Calculated properties

Task: estimate the DFT (r2SCAN) result for Ba₂PtAu [P2₁/m].
Answer: Ba 5p electron count per atom (filled states) 6.0, EF-referenced center of mass of the occupied Ba 5p partial DOS -14.09 eV, Pt 5d electron count per atom (filled states) 9.5, EF-referenced center of mass of the occupied Pt 5d partial DOS -2.60 eV, Au 5d electron count per atom (filled states) 9.8 and EF-referenced center of mass of the occupied Au 5d partial DOS -4.77 eV

Task: estimate the r2SCAN+rVV10 result for K₂PdSb₂ [Cmcm].
Answer: Sb 5p electron count per atom (filled states) 3.8 and centre of gravity of the occupied Sb 5p states with respect to the top of the valence band -1.90 eV

Q: What does DFT (r2SCAN) give for CaLaIn₆ [P4/mmm]?
A: The In 5p electron count per atom (filled states) is 2.0 and the EF-referenced center of mass of the occupied In 5p partial DOS is -2.61 eV.

Task: estimate the DFT (r2SCAN) result for BaYPd₄In₂ [P6̄m2].
Answer: In 5s electron count per atom (filled states) 1.3, EF-referenced center of mass of the occupied In 5s partial DOS -5.91 eV, In 5p electron count per atom (filled states) 2.2 and EF-referenced center of mass of the occupied In 5p partial DOS -2.68 eV